Calculations on Rb2AuTlF6 (Fm-3m) with HSE06 yield a theoretical direct gap E_g,dir of 0.404 eV.

With AM05, we obtain for Sr2BiTaO6 (Fm-3m, #225) a theoretical direct gap E_g,dir of 2.350 eV.

With r²SCAN, we obtain for In4BPAs4 (Imm2) (remark: doubtful: the gap is so narrow that the bands may be crossed or inverted) a theoretical direct gap E_g,dir of 0.086 eV.

Calculations on LiSr2CuO4 (P4/mmm, #123) with LDA+U yield a theoretical direct gap E_g,dir of 0.975 eV.

Calculations on NaP3 (C2/m, #12) with PBEsol+D3(BJ) yield a theoretical direct gap E_g,dir of 0.644 eV.

With r²SCAN0, we obtain for Cd2Hg4S3Se3 (P3m1, #156) ((0001)-plane biaxial strain: +1.2%) a theoretical direct gap E_g,dir of 1.186 eV.

With r²SCAN+D3(BJ), we obtain for C6F6 (P21/c, #14) (remark: doubtful: two programs disagree under rVV10) a theoretical direct gap E_g,dir of 3.640 eV.

Calculations on 1T-hafnium disulphide with r²SCAN+D3(BJ) yield a theoretical direct gap E_g,dir of 2.222 eV.

Calculations on RbCdSbCl6 (P312, #149) with PBEsol yield a theoretical direct gap E_g,dir of 3.446 eV.

With HSE06, we obtain for CaSnF6 (Fm-3m, #225) a theoretical direct gap E_g,dir of 8.006 eV.

Calculations on LaAlS3 (R-3c, #167) (-1.5% strain applied along the [1-100] axis) with MN15 (remark: doubtful: the cells may differ in a second way, such as a distortion that only some of them made, so their differences needn't come from the stated change) yield a theoretical direct gap E_g,dir of 4.081 eV.

With HSE06, we obtain for UBi2O6 (P-3m1, #164) ((0001)-plane biaxial strain: +1%) a theoretical direct gap E_g,dir of 3.160 eV.

With revM06, we obtain for Cs4CdZnGe2 (C2/m) a theoretical direct gap E_g,dir of 1.914 eV.

Calculations on LiHfRhGe (F-43m, #216) with HSE06 yield a theoretical direct gap E_g,dir of 2.512 eV, a reciprocal of the direction-averaged inverse hole effective mass of 0.512 m_0, a Voigt–Reuss–Hill shear modulus of 77.82 GPa, an E_VRH of 200.3 GPa, an elastic constant C11 of 217.3 GPa and an elastic constant C12 of 126.5 GPa.

With DD-RSH-CAM, we obtain for stannic oxide (SnO2) (Ama2, #40) a theoretical direct gap E_g,dir of 6.169 eV and an optical transition energy (median) of 12.50 eV. In experiments on SnO2 (P42/mnm), the band gap is 3.6 eV (n-type).

With HSE06@PBE, we obtain for cubic K2SnCl6 (Fm-3m) (-1% biaxial strain in the (001) plane) a theoretical direct gap E_g,dir of 3.711 eV.

Calculations on ordered GaAs0.25Sb0.75 (I-42m, #121) with HSE06 yield a theoretical direct gap E_g,dir of 0.778 eV. Measurements on GaAs0.25Sb0.75 (alloy, F-43m) find a band gap of 0.68 eV (polycrystal, 300 K, optical).

With evGW0@r²SCAN, we obtain for AgInOS (P21/c, #14) a theoretical direct gap E_g,dir of 1.321 eV and an optical transition energy (median) of 5.873 eV.

Calculations on C8H8I4 (P21/c, #14) with PBEsol+D3 yield a theoretical direct gap E_g,dir of 2.668 eV.

With HSE06, we obtain for Hg2SiTe4 (I-42m, #121) a theoretical direct gap E_g,dir of 1.401 eV.

With SCAN, we obtain for CsLuCdSe3 (Cmcm, #63) (with the lattice vectors of CsLuCdTe3) a theoretical direct gap E_g,dir of 2.319 eV.

With GW (G₀W₀@r²SCAN), we obtain for La2ScGaO6 (C2/m, #12) a theoretical direct gap E_g,dir of 5.889 eV.

With r²SCAN, we obtain for Ba2SrZr2SnO9 (P-3m1) a theoretical direct gap E_g,dir of 4.645 eV.

With DD-r²SCANH, we obtain for C4H4FN3O (P21/c, #14) (under 4 GPa pressure) a theoretical direct gap E_g,dir of 5.888 eV.

With r²SCAN+D3(BJ), we obtain for CGa4Cl6O (R3m, #160) (under 1 GPa pressure) a theoretical direct gap E_g,dir of 3.033 eV.

Calculations on ZnO (Pm-3m) with HISS+SOC (remark: doubtful) yield a theoretical direct gap E_g,dir of 3.175 eV. When ZnO (wurtzite, P63mc) is measured, the band gap is 3.4 eV (300 K).

With r²SCAN0, we obtain for Ge2ZnO3 (P21/m, #11) (with the lattice vectors of Sn2ZnO3) a theoretical direct gap E_g,dir of 3.429 eV.

Calculations on K6Na6BiSb3 (Cm) with PBEsol yield a theoretical direct gap E_g,dir of 0.256 eV.

With HSE06, we obtain for NaMg2AlSe4 (I-42m, #121) a theoretical direct gap E_g,dir of 3.539 eV.

Calculations on tetragonal BiOBr (P4/nmm) with MN15 yield a theoretical direct gap E_g,dir of 4.871 eV and an optical transition energy (median) of 8.187 eV. Experimentally, it has a smallest direct gap of 3.0 eV (293 K, optical absorption).

With GLLB-SC, we obtain for BiTe2Br4 (P-1, #2) a theoretical direct gap E_g,dir of 2.030 eV.

Calculations on Hf2Zr2SSe7 (P3m1, #156) ((0001)-plane biaxial strain: +3%) with PBEsol0 yield a theoretical direct gap E_g,dir of 2.344 eV.